Simulation summary

HSE06 gives SrCu2SiS3Se (P1) a bulk modulus K of 40 GPa. r2SCAN gives Co₂PdPt₅ (#139) (+2.4% uniaxial strain along [001]) a net spin moment of 0.8 Bohr magnetons per atom. GAM predicts that SnGe6C (R3m) has an atomic volume of 23 A^3/atom. PBE0 predicts that InGa₃P₃Sb (#156) has a calculated electronic band gap of 0.9 eV. HSE06 predicts that Ca2ZnNi2 (Immm) (+1.6% biaxial strain in the (100) plane) has a calculated electronic band gap of 0.0 eV. r2SCAN gives Mg2PbGeN4 (Pmn21) an orientationally averaged effective hole mass (harmonic average) of 0.673 mₑ. PBEsol predicts that Cs2Na3LiP2 (Pm) has an orientationally averaged effective hole mass (harmonic average) of 1.084 mₑ, an arithmetic mean of the Voigt and Reuss shear moduli of 6.92 GPa, a Hill-averaged Young's modulus of 18.24 GPa, a max. Γ phonon freq. (computed cell) of 303.8 cm-1, a ν (Hill average) of 0.318 and a longitudinal sound speed in the polycrystalline material of 3.017 km/s. r2SCAN predicts that GaAlAs₂ (#8) has a unit-cell parameter a of 14.89 Å, a b lattice parameter of 4.002 Å, a unit cell dimension c of 6.925 Å, a crystallographic density Dx of 4.483 g cm⁻³, a mean distance to the closest neighbouring atom of 2.453 Å and an angle between the a and c axes of the conventional cell of 117.7 degrees. PBEsol gives Co2Zn2Ge (P-3m1) (-2.4% uniaxial strain along [11-20]) an atomic volume of 13 A^3/atom. PBEsol gives Pt₂CdCu (#123) a density of electronic states g(E) within roughly 0.2 eV on either side of the Fermi level of 0.411 states/eV per atom, a mean Fermi velocity ⟨vF⟩ of 7.233 10⁵ m/s, an arithmetic mean of the Voigt and Reuss shear moduli of 61.21 GPa, a Hill-averaged Young's modulus of 166.2 GPa, a C11 of 285.3 GPa and a C12 of 125.9 GPa. PBEsol predicts that Ga₆P₃Sb₂As (#8) has a longitudinal sound speed in the polycrystalline material of 4.990 km/s, a shear sound speed (polycrystalline) of 2.894 km/s and a Debye temperature from elastic constants of 335.9 K. HSE06 gives RbTlIn₂Cl₄ (#10) a calculated electronic band gap of 2.9 eV.